Calculated properties

substrate-free HfO2 film with a thickness of 7 cation layers, cut parallel to the (011) plane of the polar Pca21 crystal, polar axis c, bare by PBEsol on r2SCAN+rVV10 geometries (remark: not checked against measurements; it may have no barrier to the lower form; only metastable) → vacuum level at the polarization's positive face minus that at its negative face -1.88 eV
substrate-free ZrO2 film with a thickness of 5 cation layers, cut parallel to the (111) plane of the polar Pca21 crystal, polar axis c, with 2 × (O replaced by NH) on each face per 46 Å² cell by r2SCAN on r2SCAN+rVV10 geometries (remark: not checked against measurements; sensitive to the arrangement of H) → vacuum level at the polarization's positive face minus that at its negative face -1.41 eV
substrate-free Hf0.5Zr0.5O2 film with a thickness of 8 cation layers, cut parallel to the (011) plane of the polar Pca21 crystal, polar axis c, Hf and Zr in alternate planes, at +3% biaxial strain, with 1 × (OH⁻ added on the positive face and H⁺ added on the negative face) per 40 Å² cell by r2SCAN+rVV10 (remark: not checked against measurements; sensitive to the arrangement of H) → vacuum level at the polarization's positive face minus that at its negative face 1.76 eV